First-principles data

| crystal | method | reaction barrier measured from the adsorbed reactant [eV] |
|---|---|---|
| *CHCHCHCCCHO → *CCHCHCCCHO + *H over Ir(211) | RPBE//rev-vdW-DF2 | 0.84 |